Simulation summary

LDA run on NaLiTaNbO6 (R3), 2 + 2 superlattice finished: V/N = 11.0 Å3/atom
r2SCAN run on WSSe, free-standing 2D crystal, two layers, parallel, Se over a hollow finished: theoretical E_g^dir = 1.393 eV
HSE06 run on CdCl2, sheet finished: electron affinity (EA) = 3.79 eV
SevenNet-l3i5 (machine-learned potential) run on ordered Hf1.5Zr1.5O (#149), 2 + 2 superlattice finished: B_0 = 142 GPa
PBEsol run on PbSnGeSi (#115), 2 + 2 superlattice finished: theoretical bandgap energy = 0.00 eV
PBE run on BaSrCuO2Te (P4mm), 1 + 1 superlattice finished: V/N = 21.4 Å3/atom
MACE-MPA-0+D3(BJ) (machine-learned potential) run on MoSe2, free-standing 2D crystal, two layers, turned 180°, Se over a hollow finished: interlayer binding energy of the bilayer = 0.472 J/m2
HSE06@PBE run on ordered In0.5Ga0.5S, free-standing 2D crystal, two layers, turned 180°, S over In (remark: doubtful) finished: electron affinity (EA) = 4.57 eV
PBE+D3(BJ) run on SnTaSe2S2 (#10), 2 + 2 superlattice finished: mean bond length at the Se site for 3-fold coordination = 2.679 Å, mean bond length at the S site for 3-fold coordination = 2.560 Å
LDA run on CrPCl, free-standing 2D crystal, two layers, parallel, P over Cl finished: maximum local spin moment = 2.159 Bohr magnetons
PET-OMAD-S (machine-learned potential) run on Ga4P2AsSb (#8) finished: V/N = 22.7 Å3/atom
revTPSS run on YRbF4 (#166) finished: theoretical bandgap energy = 7.56 eV